At the r2SCAN+rVV10 level, Ag substituting for Au (Ag_Au) in InAuNi₂ (P4/mmm) (1 of 8 replaced) shows a substitutional energy of 0.52 eV.